Calculated properties

According to DFT-r2SCAN, Ag2BiF6 (C2/m) (remark: elastically unstable) has a 44 component of the elastic stiffness tensor in Voigt notation of 12.7 GPa, a 55 component of the elastic stiffness tensor in Voigt notation of 31.9 GPa, a 66 component of the elastic stiffness tensor in Voigt notation of -0.5 GPa, a 15 component of the elastic stiffness tensor in Voigt notation of 2.6 GPa, a 25 component of the elastic stiffness tensor in Voigt notation of 8.1 GPa and a 35 component of the elastic stiffness tensor in Voigt notation of -0.5 GPa.

According to DFT-r2SCAN, Lu6IrO12 (R-3) has a hole effective mass in the ab plane of 5.2 m_e and a hole effective mass along c of 10 m_e.

At the DFT-r2SCAN level, orthorhombic Ni-Rh-Pd compound Ni2RhPd (Pmmm, No. 47) shows a magnetization of 0.70 T and a spin polarization at EF of -57 %.

At the DFT-r2SCAN level, cubic zirconium rhodium silicide (Zr4Rh7Si6) (Im-3m, No. 229) shows a K0 of 198 GPa.

According to DFT-r2SCAN, monoclinic Ag-Au-Zn compound AgAu2Zn6 (C2/m, No. 12) has an ε2^inter(0.5 eV) of 93, an ε2^inter(0.75 eV) of 44, an ε2^inter(1 eV) of 25, an ε2^inter(1.25 eV) of 21, an ε2^inter(1.5 eV) of 19 and an ε2^inter(2 eV) of 18.

At the r²SCAN+rVV10 level, monoclinic cesium rubidium potassium iodide (Cs2RbKI4) (P2/m, No. 10) shows an abs(CQ) for K of 0.414 MHz and a highest ν_NQR(K) of 0.210 MHz.

According to r²SCAN+rVV10 shifted to the HSE06 gap, triclinic LiGeTe2 (P-1, No. 2) has a calculated blueshift of the absorption onset from the bandgap of 0.44 eV, a photon energy hν at the 10 per micron onset of direct absorption of 1.94 eV, a coefficient of direct absorption for 589 nm light of 12 per μm and an ideal solar cell efficiency for a 0.5 μm thick absorber with direct absorption only of 20.7 %.

According to DFT-r2SCAN, ScHf2N3 (P-3m1) has a Bader volume averaged over Sc sites of 8.9 Å³, a Bader volume averaged over Hf sites of 11.0 Å³ and a Bader volume averaged over N sites of 12.7 Å³.

According to DFT-r2SCAN, orthorhombic Ti-Zn-Sn compound TiZnSn (Cmmm, No. 65) has an E_f of -0.2 eV/atom.

At the DFT-r2SCAN level, tetragonal Y-Ag-In compound Y2AgIn (P4/mmm, No. 123) shows a K0 of 67 GPa.

At the r²SCAN+rVV10 level, rhombohedral cesium rubidium potassium hydride (Cs4RbK3H8) (R-3m, No. 166) shows an average Cs Bader charge of 0.75 e, an average Rb Bader charge of 0.77 e, an average K Bader charge of 0.79 e and an average H Bader charge of -0.77 e.

According to DFT-HSE06, triclinic SeF (P1, No. 1) has a calculated smallest valence-to-conduction band separation at the same k-point of 2.83 eV and a calculated SOC-corrected band gap of 2.75 eV.

At the DFT-r2SCAN level, HfZr3Fe8 (R3m) shows a d ln M/d ln V of 1.12 and a hydrostatic bulk modulus of 138 GPa.

At the DFT-r2SCAN level, rhombohedral Ca-Sc-Co compound CaSc2Co9 (R-3m, No. 166) shows a mean atomic volume of 14 Å³ per atom.

At the r²SCAN+U level, orthorhombic copper iron rhodium oxide (CuFeRhO4) (C2221, No. 20) shows an effective density of states in the valence band at room temperature of 2.3e+20 per cm³, an energy separation to the next valence band of the same spin of 0.00 eV and a splitting between the highest spin-up and highest spin-down valence states of 0.00 eV.

At the DFT-r2SCAN level, monoclinic barium samarium technetium nitride (BaSmTcN4) (P21/m, No. 11) (remark: 4f levels left out) shows an energy above hull (E_hull) of 0.0 meV/atom and a crystallographic density Dx of 5.89 g cm⁻³.

At the DFT-r2SCAN level, trigonal RhAgAsO6 (P-31c, No. 163) shows a Bader volume averaged over Ag sites of 14.5 Å³, a Bader volume averaged over Rh sites of 10.3 Å³, a Bader volume averaged over As sites of 6.0 Å³ and a Bader volume averaged over O sites of 11.6 Å³.

At the DFT-r2SCAN level, cubic copper ruthenium oxide (Cu3Ru4O12) (Im-3, No. 204) shows an E_f of -1.0 eV/atom.

According to r²SCAN+U, tetragonal bismuth iron oxide (BiFeO4) (I41/a, No. 88) has an energy separation to the next valence band of the same spin of 0.16 eV.

According to DFT-r2SCAN, trigonal nickel manganese selenide (NiMnSe2) (P-3m1, No. 164) has an E_VBM − E_VBM(opposite spin) of 0.24 eV and an E_CBM(opposite spin) − E_CBM of 0.62 eV.

At the DFT-r2SCAN level, orthorhombic iron rhodium boride (FeRh2B) (Pnma, No. 62) shows an average Fe Bader charge of 0.73 e, an average Rh Bader charge of -0.31 e and an average B Bader charge of -0.10 e.

At the r²SCAN+rVV10 level, monoclinic potassium dysprosium holmium selenide (K3Dy2HoSe6) (C2/m, No. 12) shows an a-axis electron effective mass of 0.45 m_e, a b-axis electron effective mass of 0.45 m_e and an effective electron mass along c* of 0.71 m_e.

According to DFT-r2SCAN, tetragonal Pd-Cu-Al compound Pd9CuAl2 (P4/mmm, No. 123) has a mean atomic volume of 14 Å³ per atom.

At the r²SCAN+U level, monoclinic potassium strontium neptunium chloride (KSr2NpCl8) (P2/m, No. 10) shows a mean atomic volume of 33 Å³ per atom.

At the DFT-r2SCAN level, cubic manganese rhodium selenide (MnRh2Se4) (Fd-3m, No. 227) shows a nearest-neighbour bond length d(Rh–Se) of 2.50 Å and a nearest-neighbour bond length d(Mn–Se) of 2.52 Å.

According to DFT-r2SCAN, orthorhombic Co-Ni compound Co3Ni (Pmmn, No. 59) has an ε2^inter(0.5 eV) of 44, an ε2^inter(0.75 eV) of 33, an ε2^inter(1 eV) of 27, an ε2^inter(1.25 eV) of 36, an ε2^inter(1.5 eV) of 44 and an ε2^inter(2 eV) of 38.

According to DFT-r2SCAN, hexagonal Ca-Ir-Al compound Ca2Ir3Al (P63/mmc, No. 194) has an average Ca Bader charge of 1.33 e, an average Ir Bader charge of -1.52 e and an average Al Bader charge of 1.90 e.

According to r²SCAN+rVV10, orthorhombic TaI2Br3 (Pmmn, No. 59) has a calculated lowest direct bandgap including spin-orbit interaction of 1.96 eV.

At the DFT-r2SCAN level, rhombohedral potassium protactinium nitride (KPaN2) (R-3m, No. 166) shows an E_f of -1.4 eV/atom.

According to r²SCAN+U, monoclinic RbWO8P2 (P21/c, No. 14) has an electron effective mass of 12.00 m_e.

At the r²SCAN+rVV10 level, monoclinic ScKGeTe3 (P21/m, No. 11) shows a K 3p PDOS per atom integrated over occupied states of 6.0, a centre of gravity of the occupied K 3p states with respect to the top of the valence band of -14.39 eV, a Sc 3d PDOS per atom integrated over occupied states of 1.7, a centre of gravity of the occupied Sc 3d states with respect to the top of the valence band of -2.19 eV, a Ge 4s PDOS per atom integrated over occupied states of 1.7 and a centre of gravity of the occupied Ge 4s states with respect to the top of the valence band of -7.77 eV.

According to r²SCAN+U, RbWF6 (P-1) has a mean W spin magnetic moment including the spin polarization it induces of 1 μB.